Computed values

Crystal  Symmetry  Theory  Remark  Result
LiCaLaH6  P3, No. 143  r2SCAN meta-GGA  the crystal is unstable  reaction energy for H2 evolution 0.23 eV per molecule
K2NiH5  P4/mmm, No. 123  r2SCAN meta-GGA  the crystal is unstable  reaction energy for H2 evolution 0.58 eV per molecule
LiMnIrH6  F-43m, No. 216  r2SCAN meta-GGA  -  reaction energy for H2 evolution 0.30 eV per molecule; first-step weight loss due to H2 release 1.55 %
Ba2Mg3H10  C2/m, No. 12  r2SCAN meta-GGA  -  reaction energy for H2 evolution 0.93 eV per molecule; first-step weight loss due to H2 release 0.38 %
Sr2RuH6  Fm-3m, No. 225  r2SCAN meta-GGA  -  reaction energy for H2 evolution 2.10 eV per molecule; first-step weight loss due to H2 release 2.14 %
NaGaH3  P2_1/c, No. 14  r2SCAN meta-GGA  the crystal is unstable  reaction energy for H2 evolution 0.04 eV per molecule
Na3(BH4)2  R-3m, No. 166  r2SCAN+rVV10  the crystal is unstable  reaction energy for H2 evolution 0.66 eV per molecule
Na2NiH5  P4/mmm  r2SCAN meta-GGA  -  reaction energy for H2 evolution 0.58 eV per molecule; first-step weight loss due to H2 release 2.76 %
Ti3H2  Immm, No. 71  r2SCAN meta-GGA  the crystal is unstable  reaction energy for H2 evolution 1.40 eV per molecule
CaNiH3  Pm-3m, No. 221  r2SCAN meta-GGA  -  reaction energy for H2 evolution 1.14 eV per molecule; first-step weight loss due to H2 release 0.99 %
YFeH4  Cmcm, No. 63  r2SCAN+rVV10  the crystal is unstable  reaction energy for H2 evolution -0.33 eV per molecule
MgNi3H6  R-3m, No. 166  r2SCAN meta-GGA  the crystal is unstable  reaction energy for H2 evolution -0.46 eV per molecule
KGaH4  Pnma, No. 62  r2SCAN meta-GGA  -  reaction energy for H2 evolution 0.31 eV per molecule; first-step weight loss due to H2 release 1.79 %
LiCaH3  R-3c  r2SCAN meta-GGA  the crystal is unstable  reaction energy for H2 evolution 1.63 eV per molecule
Li3AlH6  R-3  r2SCAN meta-GGA  -  reaction energy for H2 evolution 0.39 eV per molecule; first-step weight loss due to H2 release 5.62 %
MgBe2H6  Ibam, No. 72  r2SCAN+rVV10  the crystal is unstable  reaction energy for H2 evolution 0.17 eV per molecule